DFT results

BaIr$_{2}$As$_{2}$ (I4/mmm, tetragonal) | vdW-DF3-opt2 | formation enthalpy -0.6 eV atom⁻¹
Ni$_{9}$InSb$_{2}$ (P-3m1, trigonal) | GGA-PBEsol | formation enthalpy -0.2 eV atom⁻¹
Bi2Ga2AlSb5 (R3m) | DFT-LDA (remark: doubtful: it includes the strain energy of another functional's geometry) | formation enthalpy 0.1 eV atom⁻¹
SrHfCu4Al2 (P-6m2) | r²SCAN+SOC | formation enthalpy -0.2 eV atom⁻¹
ordered HgS$_{0.25}$Te$_{0.5}$Se$_{0.25}$ (Cm, monoclinic) | GGA-PBEsol | formation enthalpy -0.1 eV atom⁻¹
InTaO$_{4}$ (C2/m, monoclinic) | r²SCAN | formation enthalpy -2.6 eV atom⁻¹
KInSi (P-6m2, hexagonal) | PET-MAD-S 1.6 (machine-learned potential) | formation enthalpy -0.1 eV atom⁻¹
RbCaH2F (P4/mmm) | r²SCAN+D3(BJ) | formation enthalpy -1.6 eV atom⁻¹
MgAl$_{2}$TiO$_{6}$ (R-3, rhombohedral) | r²SCAN | formation enthalpy -3.2 eV atom⁻¹
ordered Hf$_{0.5}$Zr$_{0.5}$SeTe (P-3m1, trigonal) | rVV10 | formation enthalpy -1.0 eV atom⁻¹
MgYCu2 (P63/mmc) | r²SCAN | formation enthalpy -0.2 eV atom⁻¹
Cd2MgBeS2Se2 (Pm) | PET-OMat-S (machine-learned potential) | formation enthalpy -0.8 eV atom⁻¹